Simulation summary

With HSEsol, we obtain for the (10-10) Fe6Ge2Si surface [P-62m] (11.2 Å film) a near-Fermi-level density of states (DOS, window half-width ≈ 0.2 eV) of 0.369 states/eV per atom, a spin polarization near the Fermi level of -26.49 % and a largest local spin magnetic moment μ_spin of 3.030 Bohr magnetons.

Calculations on the (100) CoPd2 surface [C2/m] (9.7 Å film) with PBEsol yield a near-Fermi-level density of states (DOS, window half-width ≈ 0.2 eV) of 1.010 states/eV per atom, a spin polarization near the Fermi level of -66.64 % and a largest local spin magnetic moment μ_spin of 2.100 Bohr magnetons.

Calculations on the (10-10) CoNb2Ni3 surface [P63/mmc] (4.1 Å film) with r²SCAN yield a near-Fermi-level density of states (DOS, window half-width ≈ 0.2 eV) of 0.799 states/eV per atom, a spin polarization near the Fermi level of -33.64 % and a largest local spin magnetic moment μ_spin of 1.669 Bohr magnetons.

With r²SCAN+rVV10, we obtain for the (110) CrN5Nb4 surface [I4/m] (9.7 Å film) a near-Fermi-level density of states (DOS, window half-width ≈ 0.2 eV) of 0.399 states/eV per atom, a spin polarization near the Fermi level of 4.24 % and a largest local spin magnetic moment μ_spin of 2.508 Bohr magnetons.

Calculations on the (001) AlSe8W4 surface [F-43m] (5.1 Å film) with r²SCAN+D3(BJ)+SOC yield a near-Fermi-level density of states (DOS, window half-width ≈ 0.2 eV) of 0.401 states/eV per atom.

Calculations on a (100) film of Sc3SiSe (about 15 Å thick (on the ordered crystal's own axes), with Ga for the outermost Sc) with HSE06 yield a near-Fermi-level density of states (DOS, window half-width ≈ 0.2 eV) of 0.452 states/eV per atom.

With N12, we obtain for the (101) LaRu2Sb2 surface [I4/mmm] (4.1 Å film) a near-Fermi-level density of states (DOS, window half-width ≈ 0.2 eV) of 1.222 states/eV per atom.

Calculations on the (10-10) Cu3Si2Sr surface [P63/mmc] (7.0 Å film) with vdW-DF-cx yield a near-Fermi-level density of states (DOS, window half-width ≈ 0.2 eV) of 0.443 states/eV per atom.

Calculations on a (0001) film of Fe2Co3 (about 10 Å thick ({111} on the underlying cubic axes), with Mn for the outermost Fe) with LDA yield a near-Fermi-level density of states (DOS, window half-width ≈ 0.2 eV) of 1.658 states/eV per atom, a spin polarization near the Fermi level of -13.79 % and a largest local spin magnetic moment μ_spin of 1.073 Bohr magnetons.

Calculations on a (100) surface slab of GeOSc (about 7 Å thick (on the ordered crystal's own axes), with La for the outermost Sc) with HSE06 (remark: doubtful) yield a near-Fermi-level density of states (DOS, window half-width ≈ 0.2 eV) of 0.237 states/eV per atom.

Calculations on the (110) Ag4Ca5Pd surface [P4/mmm] (10.2 Å film) with MVS yield a near-Fermi-level density of states (DOS, window half-width ≈ 0.2 eV) of 0.551 states/eV per atom.

With PBEsol, we obtain for the (110) surface of Co3Al [Fm-3m] (7.9 Å film) a near-Fermi-level density of states (DOS, window half-width ≈ 0.2 eV) of 1.171 states/eV per atom, a spin polarization near the Fermi level of -60.11 % and a largest local spin magnetic moment μ_spin of 1.787 Bohr magnetons.

Calculations on L21 AlTiZr2 with PBEsol yield a near-Fermi-level density of states (DOS, window half-width ≈ 0.2 eV) of 1.253 states/eV per atom, an average Fermi velocity of 2.049 10⁵ m/s, a spin polarization near the Fermi level of 14.23 % and a largest local spin magnetic moment μ_spin of 1.086 Bohr magnetons.

Calculations on RuSn2Y [Cmcm] with r²SCAN yield a near-Fermi-level density of states (DOS, window half-width ≈ 0.2 eV) of 0.382 states/eV per atom.

With HSE06, we obtain for the (100) Co3Ni surface [I4/mmm] (3.5 Å film) a near-Fermi-level density of states (DOS, window half-width ≈ 0.2 eV) of 0.204 states/eV per atom and a largest local spin magnetic moment μ_spin of 2.131 Bohr magnetons.

With WC, we obtain for CuRh5 [C2/m] a near-Fermi-level density of states (DOS, window half-width ≈ 0.2 eV) of 1.611 states/eV per atom.